Simulation summary

Crystal	Case	Method	Remark	Piezoelectric stress coefficient e33 [C m⁻²]	Piezoelectric stress coefficient e31 [C m⁻²]	Piezoelectric stress coefficient e15 [C m⁻²]	Effective piezoelectric stress coefficient e31,f of a clamped film [C m⁻²]
wurtzite Al0.83Sc0.17N containing 2.08 at.% yttrium relative to total cations	no applied stress, one SQS realization with cell contents Al39Sc8YN48, uniformly poled (one domain)	DFT-PBEsol	not checked against measurements	2.04	-0.70	-0.33	-1.70